First-principles data

crystal & symmetry & theory & result \\
\hline
Al1 Mo1 Zr1 & Amm2, no. 38 & r²SCAN & mass per unit volume 6.63 g/cm³; decomposition energy ΔE$_d$ (compound minus competing phases) 22 meV atom⁻¹; E$_{coh}$ per atom 5.34 eV/atom; total DOS at the Fermi energy 0.85 per eV per atom \\
N1 O1 S2 Y3 & C2/m, no. 12 & r²SCAN & mass per unit volume 4.41 g/cm³; decomposition energy ΔE$_d$ (compound minus competing phases) 7 meV atom⁻¹; E$_{coh}$ per atom 6.39 eV/atom \\